B6C [R-3m], Ga substituting for B (next to 1 C), 1 in 48
functional: PET-OMat-S (machine-learned potential)
ΔE_sub: 3.0 eV

Cs₂SrMgBi₂ [P4̄m2]
functional: HSE06
m_h* (harmonic average over directions): 0.750 m₀

CoPt₄Ni₃ [C2/m], neutral vacancy on the Ni sublattice (V_Ni) (next to 2 Co, 4 Ni and 6 Pt), vs. pure elements, 24 atoms/cell
functional: r2SCAN
energy of formation: 1.1 eV

CaSnP₂O₈ [C2/m], Sn-site Pb (Pb_Sn), on 1 of 4 sublattice sites
functional: HSE06
unit-cell parameter a: 8.090 Å
lattice parameter b: 5.291 Å
unit cell dimension c: 7.251 Å
⟨d⟩ from the doped site to its 6 NNs: 2.136 Å
volumetric strain based on volume per atom: 1.057 %

GaBAs₂ [Fmm2], neutral Cu interstitial (Cuᵢ), vs. pure elements, 32 atoms/cell
functional: PBEsol
energy of formation: 2.2 eV

Nb₄Mo, (110) surface slab, approx. thickness: 10 Å, orientation: {310} (parent cubic basis), substitution: Ta for outermost Nb
functional: HSE06
electron work function: 3.8 eV

La5P4S [C2/m], B substituting for P (site 1 of 2), 1 in 12
functional: SG4
density of states within about 0.4 eV of the Fermi energy: 0.335 states/eV per atom

CsScMnBr₆ [P312]
functional: r2SCAN
largest atomic spin magnetic moment: 4.610 μ_B